First-principles data

Task: estimate the DFT (r2SCAN) result for Na2InGaS4 (I-42m, #121).
Answer: theoretical band gap 2.0 eV

Task: estimate the r2SCAN+SOC result for LaPt2PdSi2 (P-3m1, #164).
Answer: volume 18 Å³/atom

Q: What does HSE06+D3 give for CsH2I (Pmmn)?
A: The theoretical band gap is 5.5 eV.

Task: estimate the DFT (r2SCAN) result for Cd2Zn2SSe3 (P3m1, #156).
Answer: volume 25 Å³/atom

Task: estimate the r2SCAN+D3(BJ) result for In2AlGaS4 (Cm, #8).
Answer: volume 23 Å³/atom

Task: estimate the rMS-RPBEl result for CdPbSe2 (P4/mmm, #123).
Answer: density of states within about 0.4 eV of the Fermi level 0.170 states/eV per atom and energy of mixing from PbSe and CdSe in the Fm-3m structure 49.91 meV/atom

Q: What does PET-OMAD-S (machine-learned potential) give for GaAl4As4Sb (Imm2, #44)?
A: The shear modulus (Hill average) is 33.83 GPa, the Young's modulus (Hill average) is 85.78 GPa, the Poisson's ratio (Hill average) is 0.268, the Vickers hardness (empirical estimate) is 5.109 GPa, the longitudinal speed of sound in a polycrystal is 5.077 km/s and the transverse speed of sound in a polycrystal is 2.859 km/s.

Q: What does DFT-PBEsol give for Y5Si (C2/m, #12)?
A: The theoretical band gap is 0.0 eV.

Task: estimate the hybrid DFT (HSE06) result for La4GaPS2 (P2/m, #10) (with the lattice vectors of Y4GaPS2).
Answer: theoretical band gap 0.0 eV

Task: estimate the PET-OMat-S (machine-learned potential) result for MnCr2Se4 (P-1) (-2% biaxial strain in the (001) plane) (remark: doubtful).
Answer: volume 20 Å³/atom

Task: estimate the r2SCAN+rVV10 result for WPtS3Se (P3m1).
Answer: lowest optical phonon at the zone centre (negative if imaginary) 27.30 cm⁻¹

Task: estimate the MACE-MPA-0+D3(BJ) (machine-learned potential) result for RbKPtH2 (R3m, #160).
Answer: lowest optical phonon at the zone centre (negative if imaginary) 63.91 cm⁻¹